DFT results

formula & symmetry & case & functional & work function [eV] \\
\hline
W$_{2}$Re$_{10}$C$_{7}$ & R-3m & (10-11) slab & DFT (r2SCAN) & 4.97 \\
Co$_{2}$CuGa$_{4}$ & P4/mmm & (201) slab & DFT (r2SCAN) & 4.69 \\
Ca$_{2}$NiRh$_{5}$B$_{2}$ & P4/mbm & (101) slab & DFT (PBEsol) & 3.34 \\
Mn2IrPt & Cmmm & (010) surface & DFT (r2SCAN) & 3.86 \\
MnRhB & Pnma & (001) slab & DFT (r2SCAN) & 4.06 \\
ScNi4P2 & R-3m & (0001) surface, no spin & DFT (r2SCAN) & 4.44 \\
ErCrCoSi2 & Cmme & (100) surface & DFT (r2SCAN) & 2.96 \\
Cd$_{4}$TlBiAs$_{4}$ & P2/m & (001) slab & r2SCAN+rVV10 & 3.79 \\
Y$_{2}$Rh$_{3}$AuHg$_{2}$ & Pmmm & (111) slab & r2SCAN+rVV10 & 3.94 \\
Nb3V2N6 & P63/mcm & (10-12) surface & DFT (r2SCAN) & 3.77 \\
PdTiO$_{4}$ & Cmmm & (010) slab & DFT (r2SCAN) & 6.91 \\
CuMnS$_{4}$ & P2$_{1}$/c & (001) slab & DFT (r2SCAN) & 5.06 \\
Nb$_{4}$Mn$_{6}$CoSi & P-3m1 & (0001) slab, nonmagnetic calculation & DFT (PBEsol) & 4.00 \\
AuAs2P & I-42d & (110) surface & r2SCAN+rVV10 & 5.18 \\
MgTi$_{4}$Mn$_{2}$ & R-3m & (21-37) slab & DFT (r2SCAN) & 3.41 \\
Co5Al4Si & P4/mmm & (001) surface & DFT (r2SCAN) & 4.71 \\